First-principles data

Formula; Symmetry; Case; Functional; IP [eV]
HfGeO₄ (hafnium germanate); I4̄m2; (100) surface plane, 3.9 Å slab; PBE; 7.82
Li₄NF(001) slab; I4₁/a; 4.9 Å slab; PBE; 2.50
Cs₂PdI₆(100) slab; I4/mmm; 18.5 Å slab; r²SCAN; 6.17
AgGaSeTe(010) slab; Cc; 8.6 Å slab; PBEsol; 5.36
Hf₂TiS₃Se₃; Cm; two-dimensional structure, N = 2 layers; rev-vdW-DF2; 5.74
Sn₂SiGe₃(112̄0) slab; P3m1; 8.4 Å thick hydrogen-passivated film; PBEsol; 4.51
BaZnPF(100) slab; P4/nmm; 8.3 Å slab; HSE06@PBE; 4.29
WO₂F₂ (tungsten difluoride dioxide); Pmc2₁; two-dimensional structure, N = 2 layers; PBE; 8.83